First-principles data

C11H11CuNO7 [P-1] by r²SCAN+rVV10 -> ⟨V_Bader⟩(N) 13.0 Å^3, ⟨V_Bader⟩(H) 3.7 Å^3, ⟨V_Bader⟩(Cu) 9.9 Å^3, ⟨V_Bader⟩(C) 8.8 Å^3, ⟨V_Bader⟩(O) 17.2 Å^3
WRu7 [P-6m2] by r²SCAN -> calculated energy gap including spin-orbit interaction 0.00 eV
MnFe2Se4 [C2/m] by r²SCAN -> minimum Fe–Se interatomic distance 2.39 angstrom, minimum Mn–Se interatomic distance 2.59 angstrom
Mg2NbRh3 [P4/mmm] by r²SCAN -> CIE 1976 lightness 77, CIELAB red-green coordinate a* -3, CIE 1976 b* coordinate 2, colour coordinate C* (CIELAB) 4
Ti2PtAl [F-43m] by r²SCAN -> volume 15.6 Å^3/atom
NaLaCu2P2 [P-3m1] by r²SCAN -> electric field gradient V_zz at P -1.48 ×10²¹ V/m², η_Q(P) 0.00
Eu2O2Br [C2/m] by r²SCAN -> volume 20.8 Å^3/atom
V3O2Te4 [C2/m] by r²SCAN+rVV10 -> electric field gradient V_zz at O -0.85 ×10²¹ V/m², η_Q(O) 0.19, unsigned quadrupole coupling constant (QCC) of O 0.528 MHz, highest pure quadrupole resonance frequency of oxygen 0.157 MHz
FrK3H4 [I4/mmm] by r²SCAN+rVV10 -> energy above the ground-state hull 42 meV atom⁻¹, ρ 2.80 g/cm3, ΔH_f (incl. SOC) -0.249 eV atom⁻¹
C16H12F5NO2 [P2_1] by r²SCAN+rVV10 -> calculated bandgap energy 3.10 eV
Li2AgPdF6 [P1] by r²SCAN -> minimum Li–F interatomic distance 1.86 angstrom, minimum Pd–F interatomic distance 1.97 angstrom, minimum Ag–F interatomic distance 2.31 angstrom
Cr5Rh [P4/mmm] by r²SCAN -> interband part of Im ε(ω) at a photon energy of 0.5 eV 33, interband part of Im ε(ω) at a photon energy of 0.75 eV 21, interband part of Im ε(ω) at a photon energy of 1 eV 23, interband part of Im ε(ω) at a photon energy of 1.25 eV 27, interband part of Im ε(ω) at a photon energy of 1.5 eV 33, interband part of Im ε(ω) at a photon energy of 2 eV 26